Computed values

## Ba-substituted rocksalt CaO (2 Ba_Ca per 16-f.u. cell), one quasi-random cell, stress-free
DFT (LDA) results
remark: not checked against measurements
total energy minus that of 0.875 rock-salt CaO + 0.125 rock-salt BaO: 120.5 meV per formula unit